compound & system & theory & remark & result \\
\hline
4-atom tungsten nucleus on the clean distorted cubic TaN(100) surface & prior to any reaction with the substrate & DFT-PBEsol & the same calculation in r2SCAN+rVV10 missed its lab check; rests on an intact structure that is metastable against reacting with the surface; a soft, vacancy-free slab, unlike the real crystal & energy of the heaped or upright form less the flat-lying form 1.87 eV \\
t-ZrO$_2$ & C$_{Zr}$ & r2SCAN with HSE06 band edges & the host's gap may be too narrow; the carriers probably lie mostly on the host's atoms & ε(4+/2+) − E$_v$ 1.44 eV; E$_c$ − ε(4+/2+) 4.27 eV; ε(2+/0) − E$_v$ 1.64 eV; E$_c$ − ε(2+/0) 4.07 eV \\
clean Cu(111) surface & reaction AlMe2(OiPr) → AlMe(OiPr)* + Me* (AlMe2(OiPr) = isopropoxodimethylaluminium), 0.88 nm² supercell, gas pressure 10 Pa & transition-state theory on optB88-vdW//r2SCAN+rVV10 & r2SCAN+rVV10 missed its lab check on sticking probabilities; the product can fall back, so it assumes a further step that takes 1 s & log10 of the net rate per site in s⁻¹ at 150 °C, ignoring competing reactions -4.0; log10 of the net rate per site in s⁻¹ at 250 °C, ignoring competing reactions -5.3; log10 of the net rate per site in s⁻¹ at 350 °C, ignoring competing reactions -6.8; log10 of the net rate per site in s⁻¹ at 450 °C, ignoring competing reactions -7.8 \\
clean W(110) surface & reaction [C2H5S]* + Hf(NMe2)4 → NMe2* + [C2H5S]Hf(NMe2)3 (Hf(NMe2)4 = tetrakis(dimethylamido)hafnium) at a full inhibitor layer of ethanethiol (bound by EtSH → C2H5S* + ½ H2; 6.1 per nm²), 1.48 nm² supercell, gas pressure 10 Pa & transition-state theory on r2SCAN+rVV10 & not checked against measurements; from a constrained structure, not a true saddle; with estimated vibrations & lg(A/s⁻¹) for the forward reaction of the adsorbed reactant, T = 250 °C 8.5; log10[k(250 °C)/s⁻¹] for the adsorbed precursor state reacting -36.5 \\
CH3C(CH2)CH3 adsorbed on Ru(10-15) & - & detailed balance with unit sticking on rev-vdW-DF2 & this method missed its lab check on binding energies & common logarithm of the desorption rate coefficient k$_{des}$ in s⁻¹ at 200 °C -1.9; common logarithm of the desorption rate coefficient k$_{des}$ in s⁻¹ at 300 °C 1.3; common logarithm of the desorption rate coefficient k$_{des}$ in s⁻¹ at 400 °C 3.6 \\
gas-phase dissociation GaMe(NiPr2)⁻ → GaMe + NiPr2⁻ & - & ωB97M-V//ωB97X-D3(BJ) & not checked against measurements & D(0 K) 1.96 eV \\
Rh(211) surface step from RhO(acac)* to Rh(acac)* + O* & acac: acetylacetonate & harmonic transition-state theory on optB88-vdW//rev-vdW-DF2 & the same calculation in rev-vdW-DF2 missed its lab check on barriers & lg(k$_{fwd}$/s⁻¹) at 200 °C 8.2; lg(k$_{fwd}$/s⁻¹) at 300 °C 9.0; lg(k$_{fwd}$/s⁻¹) at 400 °C 9.6; log10 of the reverse rate constant in s⁻¹ at 300 °C, per site at unit coverages 9.1 \\
the gas-phase reaction CH3C(CH2)NCH2 → CH3CCH2 + CH2N & - & rev-vdW-DF2//PBE0-D3(BJ) & not checked against measurements & molar reaction enthalpy at 298 K 351.2 kJ/mol \\